{"compound": "CH3CH2I adsorbed on Co(0001)", "method": "r2SCAN+rVV10//rev-vdW-DF2", "remark": "the same calculation in rev-vdW-DF2 missed its lab check on binding energies", "harmonic free energy of adsorption at 10 Pa (200 °C) [eV]": 0.00, "harmonic free energy of adsorption at 10 Pa (300 °C) [eV]": 0.25, "harmonic free energy of adsorption at 10 Pa (400 °C) [eV]": 0.49}
{"compound": "cyclo[CH2CH2CH2CH2CH2CH2CH2CH2]* on Si-terminated PtSi(011) (lattice axes b < a < c)", "method": "r2SCAN+rVV10//rev-vdW-DF2", "remark": "the same calculation in rev-vdW-DF2 missed its lab check on binding energies", "harmonic free energy of adsorption at 10 Pa (200 °C) [eV]": 0.57, "harmonic free energy of adsorption at 10 Pa (300 °C) [eV]": 0.81, "harmonic free energy of adsorption at 10 Pa (400 °C) [eV]": 1.05}
{"compound": "CpH adsorbed on N-terminated ε-TaN(10-11)", "method": "optB88-vdW//rev-vdW-DF2", "remark": "the same calculation in rev-vdW-DF2 missed its lab check on binding energies", "harmonic free energy of adsorption at 10 Pa (200 °C) [eV]": -1.25, "harmonic free energy of adsorption at 10 Pa (300 °C) [eV]": -0.95, "harmonic free energy of adsorption at 10 Pa (400 °C) [eV]": -0.67}
{"compound": "Al(CH3)Cl2 on Al-terminated γ-TiAl(110)", "method": "r2SCAN+rVV10//rev-vdW-DF2", "remark": "the same calculation in rev-vdW-DF2 missed its lab check on binding energies; the slab's lower magnetic state isn't used", "harmonic free energy of adsorption at 10 Pa (200 °C) [eV]": -0.55, "harmonic free energy of adsorption at 10 Pa (300 °C) [eV]": -0.29, "harmonic free energy of adsorption at 10 Pa (400 °C) [eV]": -0.03}
{"compound": "SiClF3 adsorbed on Ru/Si-terminated CsCl-type RuSi(110)", "method": "optB88-vdW//rev-vdW-DF2", "remark": "the same calculation in rev-vdW-DF2 missed its lab check on binding energies", "harmonic free energy of adsorption at 10 Pa (200 °C) [eV]": 0.81, "harmonic free energy of adsorption at 10 Pa (300 °C) [eV]": 1.03, "harmonic free energy of adsorption at 10 Pa (400 °C) [eV]": 1.26}
{"compound": "c-C(CH2CH3)CH2CH2CH2CH on IrAl(110) with mixed Al/Ir termination", "method": "optB88-vdW//rev-vdW-DF2", "remark": "the same calculation in rev-vdW-DF2 missed its lab check on binding energies", "harmonic free energy of adsorption at 10 Pa (200 °C) [eV]": 0.21, "harmonic free energy of adsorption at 10 Pa (300 °C) [eV]": 0.50, "harmonic free energy of adsorption at 10 Pa (400 °C) [eV]": 0.78}
{"compound": "Al(CH3CH(CH2)CH3)2(dmap) adsorbed on Al-terminated θ-CuAl2(001)", "system": "dmap: 1-dimethylamino-2-propoxide", "method": "rev-vdW-DF2", "remark": "this method missed its lab check on binding energies", "harmonic free energy of adsorption at 10 Pa (200 °C) [eV]": -0.24, "harmonic free energy of adsorption at 10 Pa (300 °C) [eV]": 0.07, "harmonic free energy of adsorption at 10 Pa (400 °C) [eV]": 0.37}
{"compound": "Mo(110) with adsorbed CH3CH(CH3)OH", "method": "r2SCAN+rVV10//rev-vdW-DF2", "remark": "the same calculation in rev-vdW-DF2 missed its lab check on binding energies", "harmonic free energy of adsorption at 10 Pa (200 °C) [eV]": 0.07, "harmonic free energy of adsorption at 10 Pa (300 °C) [eV]": 0.32, "harmonic free energy of adsorption at 10 Pa (400 °C) [eV]": 0.57}
{"compound": "SiH3F adsorbed on Si-terminated C49-TiSi2(021) (axes a < c < b)", "method": "optB88-vdW//rev-vdW-DF2", "remark": "the same calculation in rev-vdW-DF2 missed its lab check on binding energies", "harmonic free energy of adsorption at 10 Pa (200 °C) [eV]": 0.78, "harmonic free energy of adsorption at 10 Pa (300 °C) [eV]": 1.01, "harmonic free energy of adsorption at 10 Pa (400 °C) [eV]": 1.23}
{"compound": "cyclo-C(CH3)CH2CH2CH2CH adsorption structure on Ir(211)", "method": "rev-vdW-DF2", "remark": "this method missed its lab check on binding energies", "harmonic free energy of adsorption at 10 Pa (200 °C) [eV]": -0.90, "harmonic free energy of adsorption at 10 Pa (300 °C) [eV]": -0.62, "harmonic free energy of adsorption at 10 Pa (400 °C) [eV]": -0.34}
{"compound": "cyclo[C(CH2CH3)(SiI3)CHCHCHCH] adsorbed on Si-terminated IrSi(011) (axes b < a < c)", "method": "optB88-vdW//rev-vdW-DF2", "remark": "the same calculation in rev-vdW-DF2 missed its lab check on binding energies", "harmonic free energy of adsorption at 10 Pa (200 °C) [eV]": -0.23, "harmonic free energy of adsorption at 10 Pa (300 °C) [eV]": 0.11, "harmonic free energy of adsorption at 10 Pa (400 °C) [eV]": 0.45}
{"compound": "Rh(211) with adsorbed SiO", "method": "rev-vdW-DF2", "remark": "this method missed its lab check on binding energies", "harmonic free energy of adsorption at 10 Pa (200 °C) [eV]": -2.69, "harmonic free energy of adsorption at 10 Pa (300 °C) [eV]": -2.44, "harmonic free energy of adsorption at 10 Pa (400 °C) [eV]": -2.19}
{"compound": "AlH2Cp adsorbed on Al/Sc-terminated Al3Sc(111)", "method": "optB88-vdW//rev-vdW-DF2", "remark": "the same calculation in rev-vdW-DF2 missed its lab check on binding energies; some starts fell apart, so it may be short-lived", "harmonic free energy of adsorption at 10 Pa (200 °C) [eV]": -0.43, "harmonic free energy of adsorption at 10 Pa (300 °C) [eV]": -0.16, "harmonic free energy of adsorption at 10 Pa (400 °C) [eV]": 0.11}
{"compound": "F_ad on Ru(0001)", "method": "RPBE//rev-vdW-DF2", "remark": "the same calculation in rev-vdW-DF2 missed its lab check on binding energies", "harmonic free energy of adsorption at 10 Pa (200 °C) [eV]": -2.75, "harmonic free energy of adsorption at 10 Pa (300 °C) [eV]": -2.55, "harmonic free energy of adsorption at 10 Pa (400 °C) [eV]": -2.34}
{"compound": "Ni(dmap)2 adsorbed on Si-terminated NiSi2(111)", "system": "dmap: 1-dimethylamino-2-propoxide", "method": "optB88-vdW//rev-vdW-DF2", "remark": "the same calculation in rev-vdW-DF2 missed its lab check on binding energies", "harmonic free energy of adsorption at 10 Pa (200 °C) [eV]": -0.21, "harmonic free energy of adsorption at 10 Pa (300 °C) [eV]": 0.08, "harmonic free energy of adsorption at 10 Pa (400 °C) [eV]": 0.37}
{"compound": "Zn(N(CH3)2)(C2H5) adsorbed on W(110)", "method": "r2SCAN+rVV10//rev-vdW-DF2", "remark": "the same calculation in rev-vdW-DF2 missed its lab check on binding energies; some starts fell apart, so it may be short-lived", "harmonic free energy of adsorption at 10 Pa (200 °C) [eV]": -1.80, "harmonic free energy of adsorption at 10 Pa (300 °C) [eV]": -1.52, "harmonic free energy of adsorption at 10 Pa (400 °C) [eV]": -1.24}
{"compound": "Ni(CH2CHCH2)Cp adsorbed on Ni/Si-terminated NiSi(111)", "method": "optB88-vdW//rev-vdW-DF2", "remark": "the same calculation in rev-vdW-DF2 missed its lab check on binding energies", "harmonic free energy of adsorption at 10 Pa (200 °C) [eV]": -0.60, "harmonic free energy of adsorption at 10 Pa (300 °C) [eV]": -0.31, "harmonic free energy of adsorption at 10 Pa (400 °C) [eV]": -0.02}
{"compound": "SiBrI3 adsorbed on the (10-12) facet of NbSi2 with Si as the terminating layer", "method": "rev-vdW-DF2", "remark": "this method missed its lab check on binding energies", "harmonic free energy of adsorption at 10 Pa (200 °C) [eV]": 0.45, "harmonic free energy of adsorption at 10 Pa (300 °C) [eV]": 0.71, "harmonic free energy of adsorption at 10 Pa (400 °C) [eV]": 0.97}
{"compound": "H2O adsorbed on Cu(111)", "method": "r2SCAN+rVV10//rev-vdW-DF2", "remark": "the same calculation in rev-vdW-DF2 missed its lab check on binding energies", "harmonic free energy of adsorption at 10 Pa (200 °C) [eV]": 0.56, "harmonic free energy of adsorption at 10 Pa (300 °C) [eV]": 0.75, "harmonic free energy of adsorption at 10 Pa (400 °C) [eV]": 0.94}
{"compound": "surface-bound Al(CH3CH(CH2)CH3)2F on Al3Ta(110) with aluminum termination", "method": "rev-vdW-DF2", "remark": "this method missed its lab check on binding energies", "harmonic free energy of adsorption at 10 Pa (200 °C) [eV]": -0.43, "harmonic free energy of adsorption at 10 Pa (300 °C) [eV]": -0.12, "harmonic free energy of adsorption at 10 Pa (400 °C) [eV]": 0.19}
{"compound": "CH3C(CH2)CH3 adsorbed on Si-terminated Mo5Si3(110)", "method": "optB88-vdW//rev-vdW-DF2", "remark": "the same calculation in rev-vdW-DF2 missed its lab check on binding energies", "harmonic free energy of adsorption at 10 Pa (200 °C) [eV]": -0.01, "harmonic free energy of adsorption at 10 Pa (300 °C) [eV]": 0.26, "harmonic free energy of adsorption at 10 Pa (400 °C) [eV]": 0.53}
{"compound": "Al(C2H5)2Cl/RhAl(110) with mixed Al/Rh termination", "method": "r2SCAN+rVV10//rev-vdW-DF2", "remark": "the same calculation in rev-vdW-DF2 missed its lab check on binding energies", "harmonic free energy of adsorption at 10 Pa (200 °C) [eV]": -0.60, "harmonic free energy of adsorption at 10 Pa (300 °C) [eV]": -0.31, "harmonic free energy of adsorption at 10 Pa (400 °C) [eV]": -0.01}
{"compound": "SiI3N(CH3)2 adsorbed on Mo/Si-terminated tetragonal MoSi2(110)", "method": "rev-vdW-DF2", "remark": "this method missed its lab check on binding energies", "harmonic free energy of adsorption at 10 Pa (200 °C) [eV]": -1.45, "harmonic free energy of adsorption at 10 Pa (300 °C) [eV]": -1.16, "harmonic free energy of adsorption at 10 Pa (400 °C) [eV]": -0.87}
{"compound": "CH3 adsorbed on Si-terminated ZrSi2(021) (axes c < a < b)", "method": "r2SCAN+rVV10//rev-vdW-DF2", "remark": "the same calculation in rev-vdW-DF2 missed its lab check on binding energies", "harmonic free energy of adsorption at 10 Pa (200 °C) [eV]": -1.54, "harmonic free energy of adsorption at 10 Pa (300 °C) [eV]": -1.29, "harmonic free energy of adsorption at 10 Pa (400 °C) [eV]": -1.05}
{"compound": "MoF3 adsorbed on Mo/N-terminated β-Mo2N(001)", "method": "r2SCAN+rVV10//rev-vdW-DF2", "remark": "the same calculation in rev-vdW-DF2 missed its lab check on binding energies", "harmonic free energy of adsorption at 10 Pa (200 °C) [eV]": -3.42, "harmonic free energy of adsorption at 10 Pa (300 °C) [eV]": -3.13, "harmonic free energy of adsorption at 10 Pa (400 °C) [eV]": -2.84}
{"compound": "F* on Si-terminated TaSi2(10-12) (* = surface-bound atom)", "method": "r2SCAN+rVV10//rev-vdW-DF2", "remark": "the same calculation in rev-vdW-DF2 missed its lab check on binding energies", "harmonic free energy of adsorption at 10 Pa (200 °C) [eV]": -3.92, "harmonic free energy of adsorption at 10 Pa (300 °C) [eV]": -3.71, "harmonic free energy of adsorption at 10 Pa (400 °C) [eV]": -3.50}
{"compound": "I* on Si-terminated Mo3Si(110) (* = surface-bound atom)", "method": "RPBE//rev-vdW-DF2", "remark": "the same calculation in rev-vdW-DF2 missed its lab check on binding energies", "harmonic free energy of adsorption at 10 Pa (200 °C) [eV]": -1.04, "harmonic free energy of adsorption at 10 Pa (300 °C) [eV]": -0.84, "harmonic free energy of adsorption at 10 Pa (400 °C) [eV]": -0.64}
{"compound": "CH3C(CH3)O/Ti5Si3(0001) with mixed Si/Ti termination", "method": "rev-vdW-DF2", "remark": "this method missed its lab check on binding energies; the program warned about an electronic state", "harmonic free energy of adsorption at 10 Pa (200 °C) [eV]": -1.34, "harmonic free energy of adsorption at 10 Pa (300 °C) [eV]": -1.06, "harmonic free energy of adsorption at 10 Pa (400 °C) [eV]": -0.78}
{"compound": "HiPr-amd adsorbed on Al/Ni-terminated NiAl(110)", "system": "HiPr-amd: N,N'-diisopropylacetamidine", "method": "r2SCAN+rVV10//rev-vdW-DF2", "remark": "the same calculation in rev-vdW-DF2 missed its lab check on binding energies", "harmonic free energy of adsorption at 10 Pa (200 °C) [eV]": 0.00, "harmonic free energy of adsorption at 10 Pa (300 °C) [eV]": 0.30, "harmonic free energy of adsorption at 10 Pa (400 °C) [eV]": 0.60}
{"compound": "HI on Si-terminated tetragonal WSi2(112)", "method": "rev-vdW-DF2", "remark": "this method missed its lab check on binding energies; some starts fell apart, so it may be short-lived", "harmonic free energy of adsorption at 10 Pa (200 °C) [eV]": 0.72, "harmonic free energy of adsorption at 10 Pa (300 °C) [eV]": 0.93, "harmonic free energy of adsorption at 10 Pa (400 °C) [eV]": 1.14}
{"compound": "SiH3I adsorbed on the Si-terminated TiSi(210) surface (b < c < a)", "method": "optB88-vdW//rev-vdW-DF2", "remark": "the same calculation in rev-vdW-DF2 missed its lab check on binding energies", "harmonic free energy of adsorption at 10 Pa (200 °C) [eV]": -0.42, "harmonic free energy of adsorption at 10 Pa (300 °C) [eV]": -0.16, "harmonic free energy of adsorption at 10 Pa (400 °C) [eV]": 0.10}
{"compound": "atomic I on the mixed Hf/N-terminated HfN(100) surface", "method": "RPBE//rev-vdW-DF2", "remark": "the same calculation in rev-vdW-DF2 missed its lab check on binding energies; the program warned about an electronic state", "harmonic free energy of adsorption at 10 Pa (200 °C) [eV]": -2.38, "harmonic free energy of adsorption at 10 Pa (300 °C) [eV]": -2.17, "harmonic free energy of adsorption at 10 Pa (400 °C) [eV]": -1.97}